Simulation summary

restructured a-Ta$_2$O$_5$ with OH groups after adsorption of 4.7 HF molecules per nm² (1.27 nm² surface cell) was studied in r2SCAN+rVV10 (remark: a rebuilt layer, which a real surface needn't reach; from a provisional projection; one patch of a glass that a learned potential made), where its mean ICOHP of the intact O–Ta back bonds before modification, for surface O bonded to 1 H of the added atoms equals -6.42 eV and its avg. ICOHP (O–Ta back bonds, intact), after modification, surface O bound to 1 added H equals -4.97 eV.